Calculated properties

| Crystal | System | Functional | Remark | E_ads (negative if bound) [eV] | ΔE_form, energy zero set by solid Al and CH4, H2O, HI and H2 gases [eV] |
|---|---|---|---|---|---|
| Al(pentane-2,4-dionato)I2 adsorbate on RhAl(110) with mixed Al/Rh termination | acac: acetylacetonate | rev-vdW-DF2 | this method missed its lab check; an adsorbate has partly split; some starts fell apart, so it may be short-lived | -3.10 | -1.68 |